Within DFT-PBEsol, ordered Mg0.5Zn0.5Se0.75Te0.25 (Cm, #8) (remark: doubtful) is found to have a hole effective mass (harmonic mean over directions) of 0.381 m_0.

Within DFT-PBEsol, CdIn2SiAs3P (Cm, #8) is found to have a hole effective mass (harmonic mean over directions) of 0.095 m_0, a Hill-averaged shear modulus GH of 30.51 GPa, an E_Hill of 78.94 GPa, a maximum zone-centre phonon frequency ω_max of the modelled cell of 429.9 cm⁻¹, a ΔE_mix vs. I-42m CdIn2SiAs4 and I-42m CdIn2SiP4 of 2.631 meV atom⁻¹ and a Poisson's ratio νH in the Hill approximation of 0.294.

Within mTASK, YScInN3 (Imm2, #44) (remark: doubtful) is found to have a hole effective mass (harmonic mean over directions) of 0.607 m_0.

Cd2HgZnTe4 (P3m1) was studied in rMS-RPBEl, where its hole effective mass (harmonic mean over directions) equals 0.092 m_0.

LiHfPdIn (F-43m) was studied in DFT-PBEsol, where its hole effective mass (harmonic mean over directions) equals 0.536 m_0, its Hill-averaged shear modulus GH equals 66.16 GPa, its E_Hill equals 167.9 GPa, its elastic stiffness constant C11 equals 171.8 GPa and its elastic stiffness constant C12 equals 96.08 GPa.

InGa4AlN6 (P3m1, #156) was studied in TASK, where its hole effective mass (harmonic mean over directions) equals 0.702 m_0.

PdO2 (P63mc, #186) was studied in rev-vdW-DF2 (remark: doubtful: two programs disagree under rev-vdW-DF2), where its hole effective mass (harmonic mean over directions) equals 4.040 m_0.

Cd2Be3S3Se2 (R3m) was studied in DFT-PBEsol, where its hole effective mass (harmonic mean over directions) equals 0.436 m_0, its Hill-averaged shear modulus GH equals 31.69 GPa, its E_Hill equals 82.34 GPa, its elastic stiffness constant C11 equals 100.7 GPa and its elastic stiffness constant C12 equals 42.49 GPa.

Within LMBJ, AlGa3SnSb2Te (Cm) is found to have a hole effective mass (harmonic mean over directions) of 0.239 m_0.

ScInAlN3 (P3m1) was studied in DFT-PBEsol, where its hole effective mass (harmonic mean over directions) equals 0.684 m_0, its Hill-averaged shear modulus GH equals 127.2 GPa, its E_Hill equals 318.3 GPa, its elastic stiffness constant C11 equals 405.1 GPa and its elastic stiffness constant C12 equals 134.3 GPa.

Cu2GaBS4 (I-42m, #121) was studied in MVS, where its hole effective mass (harmonic mean over directions) equals 0.529 m_0.

AgTlGeCl6 (P312, #149) was studied in DFT-r2SCAN, where its hole effective mass (harmonic mean over directions) equals 1.754 m_0.

YAlCO (R-3m) was studied in DFT (LDA), where its hole effective mass (harmonic mean over directions) equals 0.408 m_0.

Within DFT (LDA), Sr2PdO4 (Cmmm) is found to have a hole effective mass (harmonic mean over directions) of 1.442 m_0, a Hill-averaged shear modulus GH of 49.14 GPa, an E_Hill of 127.5 GPa, a Poisson's ratio νH in the Hill approximation of 0.297 and a polycrystalline longitudinal sound velocity of 5.745 km s⁻¹.

Within DFT-r2SCAN, ordered CuAl0.5Ga0.5S0.5Te1.5 (P1, #1) is found to have a hole effective mass (harmonic mean over directions) of 0.300 m_0, a maximum zone-centre phonon frequency ω_max of the modelled cell of 389.6 cm⁻¹ and a ΔE_mix vs. C2 Cu2Al2STe3 and C2 Cu2Ga2STe3 of 0.420 meV atom⁻¹.

Cu3In2GaO6 (C2/m, #12) was studied in DFT-PBEsol (remark: doubtful), where its hole effective mass (harmonic mean over directions) equals 4.361 m_0.